Within ωB97X-D3(BJ), the pre-reactive complex for the protonolysis reaction BBr<sub>3</sub> + CH<sub>3</sub>CH(CH<sub>3</sub>)OH → BBr<sub>2</sub>OCH(CH<sub>3</sub>)<sub>2</sub> + HBr in the gas phase (multiplicity: singlet) is found to have a H-Br distance (bond that the reaction forms) of 2.69 Å and a H-Br Mayer bond order (bond that the reaction forms) of 0.03.

Within ωB97X-D3(BJ), the pre-reactive complex for the protonolysis reaction Ta(CH<sub>3</sub>O)<sub>2</sub>Br<sub>3</sub> + CH<sub>3</sub>OH → Ta(CH<sub>3</sub>O)<sub>3</sub>Br<sub>2</sub> + HBr in the gas phase (multiplicity: singlet) is found to have a H-Br distance (bond that the reaction forms) of 2.50 Å and a H-Br Mayer bond order (bond that the reaction forms) of 0.04.